DFT results

Q: What does r2SCAN+rVV10 give for Te6O11Cl2 in Cmcm?
A: The me* is 1.60 m₀.

Task: estimate the DFT (r2SCAN) result for Rb2KAsO4 in I-42m.
Answer: me* 0.46 m₀

Task: estimate the r2SCAN+rVV10 result for RbSnAs in P63mc.
Answer: me* 0.13 m₀

Task: estimate the DFT (r2SCAN) result for half-Heusler LiAlSn in F-43m.
Answer: me* 0.33 m₀

Task: estimate the DFT (r2SCAN) result for Na2UN3 in C2/m.
Answer: me* 2.50 m₀

Q: What does r2SCAN+rVV10 give for Rb2InGaBr6 in Fm-3m?
A: The me* is 0.25 m₀.

Task: estimate the r2SCAN+rVV10 result for Fr5ClF4 in C2/m.
Answer: me* 0.34 m₀

Task: estimate the DFT (r2SCAN) result for Na2ZnSe2 in Ibam.
Answer: me* 0.22 m₀